Computed values

| compound | symmetry | system | method | remark | result |
|---|---|---|---|---|---|
| NiAs-type SnCu | - | (0001) plane strained biaxially by +2% | r2SCAN | doubtful | strain energy per atom 8.089 meV atom⁻¹ |
| MgPtPd2 | P4/mmm | +2% biaxial strain in the (001) plane, other dimensions held | HSE06 | - | N(E) within ~0.2 eV of E_F 0.594 states/eV per atom; avg. Fermi velocity v_F 5.272 10⁵ m/s; strain energy per atom 11.29 meV atom⁻¹; average in-plane normal stress (+ tensile, − compressive) 5.681 GPa |